formula & case & functional & remark & result \\
\hline
methylated amorphous SiO2 with 2.8 × 10¹⁴ Si-CH3/cm² and 1.4 × 10¹⁴ OH/cm² (SiOCH model) & reaction O-H* + Ir(MeCp)(chd) → O-Ir(MeCp)(chd·H)* (Ir(MeCp)(chd) = (1,3-cyclohexadiene)(methylcyclopentadienyl)iridium), 1.45 nm² of surface per supercell & rev-vdW-DF2//r2SCAN+rVV10 & not checked against measurements; one patch of a glass that a learned potential made; the slab may have a lower form & energy of the adsorbed products relative to the separated reactants -0.46 eV \\
hydroxylated wz-ZnO(0001) slab with a bridging OH surface density of 5.6 nm⁻² & reaction MoCl5 → MoCl3* + Cl* + Cl* (in which further bonds part too), 1.08 nm² of surface per supercell & rev-vdW-DF2//r2SCAN+rVV10 & r2SCAN+rVV10 missed its lab check on barriers; a lower path may exist; other bonds change too; the polar slab has an unscreened field & ETS − E(separated reactants) -3.77 eV \\
amorphous HfO2 with 6.7×10¹⁴ OH/cm² & reaction Si3H8 → SiH(SiH3)2* + H*, 1.19 nm² of surface per supercell & ωB97M-V//r2SCAN+rVV10 & not checked against measurements; one patch of a glass that a learned potential made & energy of the adsorbed products relative to the separated reactants 0.29 eV \\
Pt(111) (clean surface) & reaction [C4H9O3P]H* + MoO2Cl2 → [C4H9O3P]MoO2Cl* + HCl at a full inhibitor layer of butylphosphonic acid (bound by BuPO3H2 → PC4H10O3* + ½ H2; 4.8 per nm²), 1.67 nm² of surface per supercell & optB88-vdW//r2SCAN+rVV10 & not checked against measurements & ETS − E(separated reactants) 0.14 eV; activation barrier from the adsorbed state 0.88 eV \\